Simulation summary

With AM05, we obtain for Sn2Ge3SiN8 in Pm a ΔE_f of -0.11 eV per atom.
Calculations on Li₂TaSbO₆ in R3̄ with MACE-MPA-0 (machine-learned potential) yield a ΔE_f of -2.33 eV per atom.
With revTPSS, we obtain for MgSn₃O₄ in Pmm2 (remark: doubtful: it includes the strain energy of another functional's geometry) a ΔE_f of -1.57 eV per atom.
Calculations on TiNb₅CrWC₄ in Pm with PET-OMat-S (machine-learned potential) yield a ΔE_f of -0.41 eV per atom.
Calculations on Na₂AlInSi₄O₁₂ in C2 with DFT-r2SCAN (remark: doubtful: it includes the strain energy of another functional's geometry) yield a ΔE_f of -2.84 eV per atom.
Calculations on MoSi2-type Au₂Al in I4/mmm with DFT-PBEsol yield a ΔE_f of -0.36 eV per atom. As measured, Au2Al (phase not stated) has a formation enthalpy of -25 kcal/mol (298 K).
With DFT-PBEsol, we obtain for PtAu in R-3m a ΔE_f of 0.03 eV per atom.
With SevenNet-l3i5 (machine-learned potential), we obtain for ZrTiN in Cmmm a ΔE_f of -1.29 eV per atom.
Calculations on Hf₂SnS₆ in C2/m with rev-vdW-DF2 yield a ΔE_f of -1.29 eV per atom.
Calculations on CuNiSn8 in C222 with PET-OMat-S (machine-learned potential) yield a ΔE_f of -0.05 eV per atom.
With rev-vdW-DF2, we obtain for a 2D form of SnBiSbTe₄ in R3m (1 ML) a ΔE_f of -0.18 eV per atom.
Calculations on BaPb₃ in R3̄m with DFT (LDA) yield a ΔE_f of -0.46 eV per atom. Measurements on it find a formation enthalpy of -42 kcal/mol (298 K).
With DFT-PBEsol, we obtain for W₃MoTe₈ in Pm (remark: doubtful: it includes the strain energy of another functional's geometry) a ΔE_f of -0.16 eV per atom.
Calculations on ZnCdSn₂As₂P₂ in P1 with DFT-PBEsol yield a ΔE_f of -0.12 eV per atom.
Calculations on AuIn₂Sn₂ in Aea2 with DFT-PBEsol yield a ΔE_f of -0.13 eV per atom.
With PET-OMAD-S (machine-learned potential), we obtain for Ga₃PAsSb in Imm2 a ΔE_f of -0.24 eV per atom.